We ran PBE on IrNiSi$_2$ in Pmn2$_1$, #31 (-1.5% biaxial strain parallel to (001)) and found that its cell volume per atom is 13.3 Å3/atom.